Calculated properties

1T-titanium disulphide, substitutional palladium on the titanium site, sublattice concentration 1/9 by r²SCAN (remark: doubtful: it includes the strain energy of another functional's geometry) -> substitution energy 4.18 eV